monoclinic CuHg2BSe2S2 (No. 5), superlattice with 1/1 periodicity by DFT-r2SCAN => threshold energy for strong absorption (10 per micrometer) 1.639 eV, R at 589 nm 36.36 %, index of refraction n for 589 nm light 3.588, imaginary part of the refractive index at 589 nm 1.226, index of refraction n for 193 nm light 1.979, imaginary part of the refractive index at 193 nm 1.658
CsScCdS3 (Cmcm) by HSE12s => threshold energy for strong absorption (10 per micrometer) 3.824 eV, R at 589 nm 15.81 %, index of refraction n for 589 nm light 2.320, imaginary part of the refractive index at 589 nm 0.000, index of refraction n for 193 nm light 2.289, imaginary part of the refractive index at 193 nm 1.285